Calculated properties

Within DFT-HSE06, Ca8Co (Fm-3m, No. 225) (uniaxial strain ∥ [110]: -0.75%) (remark: doubtful) is found to have a density of states within about 0.2 eV of the Fermi level of 0.585 states/eV per atom.
MnCr3Ga4 (P4/mmm, No. 123) was studied in DFT-PBEsol, where its density of states within about 0.2 eV of the Fermi level equals 0.651 states/eV per atom, its spin polarisation near the Fermi level equals -48.84 %, its shear modulus (Hill average) equals 43.12 GPa, its Young's modulus (Hill average) equals 117.5 GPa, its elastic constant C11 equals 159.6 GPa and its elastic constant C12 equals 149.1 GPa.
Within DFT-r2SCAN, ScPtAuCu (Pmmm, No. 47) (ε_biax = +1.5% in the (001) plane) (remark: doubtful) is found to have a lattice constant a of 3.956 Å and a lattice constant c of 4.056 Å.
Within DFT-PBEsol, SrLaZn2Si2 (P-3m1, No. 164) (ε_biax = +1.5% in the (0001) plane) is found to have a volume of 22.8 Å³/atom.
Au6Mn5 (Immm, No. 71) was studied in DFT-r2SCAN (remark: not the ground state), where its density of states within about 0.4 eV of the Fermi level equals 0.434 states/eV per atom, its spin polarisation near the Fermi level equals -34.22 % and its largest spin moment on one atom equals 4.177 μB.
Within DFT (LDA), ordered Ni2Sn0.5Si0.5O4 (F-43m, No. 216) (up-up-down-down spin configuration) is found to have a net moment of 0.00 μB/atom.
Within PBE0, Mg2FeH6 (Fm-3m, No. 225) is found to have a calculated smallest direct gap of 4.652 eV and a median energy of the optical transitions of 9.838 eV.
Within WC, Al2GeSe (I-42d, No. 122) (at 4 GPa) is found to have a calculated band gap of 1.00 eV.
ZrS (P4/nmm) (+3% biaxial strain in the (110) plane) was studied in DFT (LDA), where its density of states within about 0.2 eV of the Fermi level equals 0.755 states/eV per atom and its mean Fermi velocity equals 4.158 10⁵ m/s.
Ag2HfWO6 (Fm-3m, No. 225) was studied in GW (G0W0@HSE06), where its calculated band gap equals 3.12 eV.
ordered MgBe2Se1.5Te1.5 (P3m1, No. 156) was studied in GW (G0W0@HSE06), where its calculated band gap equals 2.50 eV.
Within WC, LaPd4Al3 (C2/m, No. 12) (ε_biax = +2% in the (0001) plane) is found to have a density of states within about 0.2 eV of the Fermi level of 0.511 states/eV per atom.
Pb2Cd3SnTe6 (P3m1, No. 156) was studied in M11 (remark: doubtful: the step to a band edge, which was taken from another method's bands, may not hold here), where its calculated smallest direct gap equals 4.681 eV.
Fe5Ni6Al (Immm, No. 71) was studied in HSE03, where its net moment equals 1.57 μB/atom.
Within MS-B86bl, Co3AgAl4 (Im-3m, No. 229) (remark: doubtful) is found to have an energy of formation of -0.41 eV/atom.
C14H24N2NiO15P4 (C2/c, No. 15) (at 2 GPa) was studied in DFT-HSE06, where its largest spin moment on one atom equals 1.740 μB.